Calculated properties

## InP (110) surface, no adsorbates, etch step *InF + F2(g) → *InF-F + F (on 1 P), where F is shared with In (F2 splitting its F-F bond; once the site has reacted with 1 F2), surface unit cell of 1.47 nm²
r2SCAN+rVV10 results
d_In-F (new bond, product): 2.28 Å